Simulation summary

[r2SCAN-D4/SMD//B3LYP-D4] aqueous cleavage of the Si-N bond of Si(OH)3-NH2 (a cluster model of silicon nitride) by NH2OH (by its O), 3 further explicit waters, etchant at 1 mol/L, an alternative to the lowest path found, associative path (remark: this method missed its lab check; ωB97M-V's Si-N barriers are far below those from measured etch rates): Δ‡G at 25 °C (greatest increase from the reactants or any preceding local minimum) = 36.7 kJ/mol
[transition-state theory with Eckart tunneling on PW6B95-D3(BJ)//ωB97X-D3(BJ)] the gas-phase reaction Si(CH3)3(N(CH3)2) + SiCl(OSiH3)3 → SiCl(CH3)3 + Si(OSiH3)3(N(CH3)2), second reactant: a molecular model of a chloride; surface modeled: silica (remark: not checked against measurements; part of the path wasn't followed, so the barrier may be higher): log10(k∞/cm³ molecule⁻¹ s⁻¹) at 100 °C = -31.3, log10(k∞/cm³ molecule⁻¹ s⁻¹) at 200 °C = -28.7, log10(k∞/cm³ molecule⁻¹ s⁻¹) at 300 °C = -26.9, log10(k∞/cm³ molecule⁻¹ s⁻¹) at 400 °C = -25.7
[transition-state theory on ωB97M-V//r2SCAN+rVV10 with a CCSD(T) cluster correction] Si(110) surface with all other surface sites capped by H, reaction SiH2CH3* → SiH* + CH4(g) (elimination from an adsorbed fragment; the group's CH3 leaves with one of its own H atoms) at two bonded surface atoms (Si-SiH2CH3 and Si-H), 1.25 nm² cell (remark: not checked against measurements): decadic logarithm of the kinetic constant in 1/s from the starting configuration of the reaction path at 400 °C = -8.0, decadic logarithm of the kinetic constant in 1/s from the starting configuration of the reaction path at 600 °C = -3.0, decadic logarithm of the kinetic constant in 1/s from the starting configuration of the reaction path at 800 °C = 0.1, decadic logarithm of the kinetic constant in 1/s from the starting configuration of the reaction path at 1000 °C = 2.3
[r2SCAN+rVV10 with HSE06 band edges] wurtzite cadmium sulphide in P63mc, interstitial Si atom (Si_{i}), in the growth that favours it most, with chemical potentials relative to the elements of 0 eV for Si (remark: a lower state may be missing; the guest may have taken a host atom's site; an unsure finite-size correction; not checked against measurements): defect formation energy of the +4 charge state for EF at the valence band edge = -1.76 eV
[r2SCAN meta-GGA] amorphous Ga2O3, Ga atom (bonded to 5 O at 1.81 to 2.09 Å), defect-free, quenched sample 3 (remark: such values missed their lab check; a learned potential made the glass): ⁷¹Ga quadrupolar coupling constant C_Q = -23.6 MHz, η (EFG) = 0.47
[r2SCAN+rVV10] (111) slab in vacuum with 5 cation layers cleaved from bulk cubic ZrO2 (space group P-43m), with 2 H2O taken up on each face per 45 Å² cell (remark: not checked against measurements; the film left that phase as it relaxed, and what it became depends on the search; sensitive to the arrangement of H): Δd_1,2/d_bulk (cation layers counted from the higher-vacuum-level face) = 4.1 %, Δd_2,3/d_bulk (cation layers counted from the higher-vacuum-level face) = 1.9 %, Δd_3,4/d_bulk (cation layers counted from the higher-vacuum-level face) = 1.5 %, Δd_4,5/d_bulk (cation layers counted from the higher-vacuum-level face) = 1.8 %
[PBE0-D3(BJ)//ωB97X-D3(BJ)] the gas-phase dissociation TaH2Cl3 → TaHCl3 + H (remark: not checked against measurements): bond dissociation energy at 0 K = 2.50 eV
[ωB97M-V//r2SCAN+rVV10] CoCl2(10-14) surface, reaction Co(py)2* + 2 Cl* → Co vacancy + CoCl2(py)2(g) (py = pyridine) at a top Co atom (originally bonded to 5 Cl), 1.49 nm² cell (remark: not checked against measurements): etch product desorption energy = 2.20 eV
[PBEsol ΔSCF on r2SCAN+rVV10 geometries] α-cristobalite SiO2(101) with 4.9 single silanols per nm², C atom (in C6H18HfN3; bonded to 3 H and N; one of 6 alike) of the adsorbed product of the step O-H* + HfCp(NMe2)3 → O-Hf(NMe2)3* + CpH, coverage 0.61 per nm² (remark: not checked against measurements; the product may have lower forms): C 1s core-level shift relative to C bonded to 3 H and one N in gas-phase CpHf(NMe2)3 = 0.02 eV
[r2SCAN-D4//ωB97X-D3(BJ)] the gas-phase oxidative addition Rh(CH2CHCH2)(CO) + CH3CH2I → Rh(CH2CHCH2)(C2H5)I(CO) (remark: the same calculation in ωB97M-V missed its lab check on transition metals' reaction enthalpies): ΔH of reaction at 298 K = -158.6 kJ/mol
[transition-state theory on HSE06-D3(BJ)//r2SCAN+rVV10] non-crystalline HfO2 with 6.7 surface OH groups per square nanometer, tetrakis(dimethylamido)hafnium adsorbed on a full inhibitor layer of pyrrole (bound by pyrrole + OH* → C4H4N* + H2O; 3.3 per nm²), 1.19 nm² cell (remark: not checked against measurements; one patch of a glass that a learned potential made; with estimated vibrations): Arrhenius activation energy for molecular desorption (250 °C) = 0.99 eV, log10 of the molecular desorption rate constant in s⁻¹ at 150 °C = 7.3, log10 of the molecular desorption rate constant in s⁻¹ at 250 °C = 9.6, log10 of the molecular desorption rate constant in s⁻¹ at 350 °C = 11.1
[r2SCAN+rVV10] a free-standing (100) film of 8 cation layers cut from rock salt (Fm-3m) MgO, 2×2 cell, with 1 × (O replaced by 2 Cl) on each face per 35 Å² cell (remark: not checked against measurements): ⟨q_Bader⟩ of cations in cation layer 1 (surface layer = 1, average of both faces) = 1.68 e, ⟨q_Bader⟩ of cations in cation layer 2 (surface layer = 1, average of both faces) = 1.67 e, ⟨q_Bader⟩ of cations in cation layer 3 (surface layer = 1, average of both faces) = 1.67 e, ⟨q_Bader⟩ of cations in cation layer 4 (surface layer = 1, average of both faces) = 1.67 e
[r2SCAN+rVV10 with HSE06 band edges] molybdenite (molybdenum disulphide) in P63/mmc, Cr atom occupying a Mo lattice site (Cr_{Mo}) (remark: such peaks were too low in GaN; this method missed its lab check on levels): emission peak energy for radiative hole capture in charge state -1 = 0.95 eV
[r2SCAN+rVV10] phosphosilicate glass with one P to eight Si (modelled as Si32P4O74), one Xe atom, at one cell's bottleneck, in a ring of 11 Si, 1 P and 12 O atoms, centred 2.09 Å from the nearest atom of the undisturbed glass, closest contact Xe to O 2.76 Å (remark: not checked against measurements; the glass is a bond-switching model): energy barrier for permeation from the gas phase to the highest saddle point on the most favourable path through the glass = 2.00 eV, activation energy for diffusion, from the most stable site to the top of the easiest path through the glass = 2.34 eV, ZPVE contribution to the permeation energy barrier = 0.01 eV
[B2GP-PLYP-D3(BJ)//ωB97X-D3(BJ)] removal of one fluorine atom from an isolated CH2FI molecule to leave CH2I (remark: not checked against measurements): bond dissociation energy at 0 K = 4.52 eV
[B2GP-PLYP-D3(BJ)//ωB97X-D3(BJ)] gaseous Co(O2CH)2, name: bis(formato)cobalt (remark: not checked against measurements): ionization energy without geometry relaxation = 10.57 eV, VEA = 0.87 eV